First-principles data

- S1 Sc2 Se2 (Immm, No. 71), +3% biaxial strain in the (001) plane: HSE theoretical smallest direct gap 2.199 eV